DFT results

compound, case, theory, remark, result
"loss of chlorine to the surface, cyclo[CH(SiCl2)CHCHCHCH]* → cyclo[CH(SiCl)CHCHCHCH]* + Cl*, on Si-terminated C54-TiSi2(111)", -, rev-vdW-DF2, not checked against measurements, "reaction energy E_rxn, non-interacting separate adsorbates 0.10 eV"
H-terminated Si0.5Ge0.5(100)-(2×1) (one H per dimer atom), "reaction Ge-H* + SiH3Me → Ge-SiH2Me* + H2 (SiH3Me = methylsilane), 1.22 nm² cell", ωB97M-V//r²SCAN+rVV10, not checked against measurements; one random arrangement of the alloy, "reaction energy to the adsorbed products, relative to the separated reactants -0.33 eV; ΔE_rxn (separated reactants → separated products) -0.29 eV; reaction energy for desorption of the gaseous product 0.04 eV"
MoCl4* + SiCl3* -> MoCl3* + SiCl4* on Si-terminated tetragonal MoSi2 (112), -, r²SCAN+rVV10//rev-vdW-DF2, this method puts whole depositions too far uphill, "reaction energy E_rxn, non-interacting separate adsorbates -0.63 eV"
"H-covered Si(001)-2×1, strained by −1.5% in its plane", "reaction H* + H* → H2(g) (recombinative desorption) at neighbouring atoms of two dimers in one row (Si-H and Si-H), 2.29 nm² cell", HSE06-D3(BJ)//r²SCAN+rVV10, not checked against measurements, "energy change of reaction, final state = separated products 2.35 eV; reaction energy ΔE before by-product desorption, products adsorbed 2.27 eV; energy cost of desorbing the gaseous product from the surface 0.08 eV"
the reaction MoO(NH)Cl4* + H* → MoO(NH)Cl3* + HCl* on Mo/N-terminated β-Mo2N(001), -, rev-vdW-DF2, this method puts whole depositions too far uphill, "reaction energy E_rxn, non-interacting separate adsorbates -0.50 eV"
hydroxyl-covered β-Ga2O3(010) surface bearing 5.8 terminal and 5.8 bridging OH groups nm⁻², "reaction O-H* + InMe2(dmp) → O-InMe(dmp)* + CH4 (first ligand exchange; dmp = 3-dimethylaminopropyl), 1.37 nm² cell", RPBE//r²SCAN+rVV10, not checked against measurements; other bonds change too, ΔE_rxn from the separated reactants to the separated products -0.77 eV; energy change from separated reactants to products still adsorbed on the surface -0.52 eV; energy cost of desorbing the gaseous product from the surface -0.25 eV
amorphous HfO2 with 6.7 OH per 100 Å² of surface, "reaction O-H* + HfCp(NMe2)3 → O-Hf(C5H5)(NMe2)2* + HNMe2 (HfCp(NMe2)3 = (cyclopentadienyl)tris(dimethylamido)hafnium) at a full inhibitor layer of ethanethiol (bound by EtSH + OH* → C2H5S* + H2O; 3.3 per nm²), less one molecule per cell,, 1.19 nm² cell", r²SCAN+rVV10, not checked against measurements; a spectator ligand has slipped on or left its metal; one patch of a glass that a learned potential made, "reaction energy to the adsorbed products, relative to the separated reactants -0.92 eV"
reaction Al(Me-amd)* → Al* + Me-amd* on Rh(111), "Me-amd: N,N'-dimethylacetamidinate", rev-vdW-DF2, this method puts whole depositions too far uphill, "reaction energy E_rxn, non-interacting separate adsorbates 0.51 eV"
dissociation of CH3C(CH)CH2* into CH3C(CH)CH* and H* on N-terminated ε-TaN(10-11), -, RPBE//rev-vdW-DF2, not checked against measurements, "reaction energy E_rxn, non-interacting separate adsorbates -0.72 eV"
bare Ru(0001) slab, "reaction RuO4 → RuO3* + O* at a full inhibitor layer of acetylacetone (enol) (bound by Hacac → C5H7O2* + ½ H2; 2.5 per nm²), less one molecule per cell,, 1.57 nm² cell", rev-vdW-DF2//r²SCAN+rVV10, not checked against measurements; other bonds change too, "reaction energy to the adsorbed products, relative to the separated reactants -5.39 eV"
dissociation of adsorbed CCCC into 2 adsorbed C2 on Mo(110), -, optB88-vdW//rev-vdW-DF2, not checked against measurements, "reaction energy E_rxn, non-interacting separate adsorbates -1.01 eV"
a-SiO2 with 4.1 Si-CH3 groups/nm², "etch step (*O)3Si(CH3) + HF(g) + NH3(g) → (*O)2SiF(CH3) + *OH + NH3(g) (HF breaking the Si-O back bond, with NH3 as the proton's relay), at the Si that starts bonded to O at 1.61, O at 1.64, O at 1.66 and C at 1.84 Å, whose 1.66 Å bond breaks, 1.45 nm² cell", HSE06-D3(BJ)//r²SCAN+rVV10 with a ωB97M-V cluster correction, not checked against measurements; may include the release of crowding strain; one patch of a glass that a learned potential made; one site of one small amorphous model, ΔE (separated reactants → separated products) -1.56 eV; relative energy of the adsorbed product state (separated reactants = 0) -2.25 eV
the reaction (CH3)3CN* → CH3C(CH2)(CH3)N* + H* on Si-terminated tetragonal WSi2(112), -, optB88-vdW//rev-vdW-DF2, not checked against measurements, "reaction energy E_rxn, non-interacting separate adsorbates -0.52 eV"
clean silicon (001) 2×1 surface under an equibiaxial in-plane strain of +1.5%, "reaction C (second layer) + Si (top layer) → C (top layer) + Si (second layer) (direct exchange between the top two layers; the two bonded atoms swap places directly, with no adatom or vacancy to help), 2.44 nm² cell", rev-vdW-DF2//r²SCAN+rVV10, not checked against measurements, reaction energy -0.63 eV
amorphous Ta2O5 with 4.7 OH per 100 Å² of surface, "reaction O-H* + Hf(NMe2)4 → O-Hf(NMe2)3* + HNMe2 (Hf(NMe2)4 = tetrakis(dimethylamido)hafnium) at a full inhibitor layer of acetylacetone (enol) (bound by Hacac + OH* → C5H7O2* + H2O; 3.1 per nm²), 1.27 nm² cell", optB88-vdW//r²SCAN+rVV10, not checked against measurements; one patch of a glass that a learned potential made; the slab has a lower form, "reaction energy to the adsorbed products, relative to the separated reactants -1.49 eV"
reaction Ti(NH2)CpCl* → TiCp(NH)Cl* + H* on N/Ti-terminated TiN(100), -, optB88-vdW//rev-vdW-DF2, this method puts whole depositions too far uphill, "reaction energy E_rxn, non-interacting separate adsorbates 0.42 eV"